{"compound": "interstitial Si inside the layer in free-standing monolayer 2H-MoSe2", "method": "DFT-HSE06", "remark": "the same atoms are lower as another defect; such sites, shapes and spins missed their lab check", "μ_spin, net, at charge -1 [Bohr magnetons]": 1, "d(Si–Mo) to the nearest neighbour at q = -1 [Å]": 2.28, "Bader charge on Si (q = -1) [e]": 1.69}
{"compound": "W on Ga's site with added H near the interface of amorphous SiO2 on amorphous InGaZnO4", "system": "2.7 Å into the amorphous InGaZnO4 from interface 1", "method": "DFT-HSE06", "remark": "one site in one model", "net magnetic moment (spin only) in charge state +1 [Bohr magnetons]": 1, "maximum Hirshfeld spin moment on a single atom (W), charge state +1 [Bohr magnetons]": 0.76}
{"compound": "Bi on W's site in free-standing monolayer 2H-WSe2", "method": "DFT-HSE06", "remark": "the spin is unsure; such sites, shapes and spins missed their lab check", "μ_spin, net, at charge +1 [Bohr magnetons]": 2}
{"compound": "O vacancy with 2 N in place of 2 O beside it near the interface of amorphous Al₂O₃ on amorphous InGaZnO₄", "system": "6.4 Å into the a-InGaZnO₄ from interface 1", "method": "DFT-HSE06", "remark": "one site in one model", "net magnetic moment (spin only) in charge state +3 [Bohr magnetons]": 1, "maximum Hirshfeld spin moment on a single atom (N), charge state +3 [Bohr magnetons]": 0.51}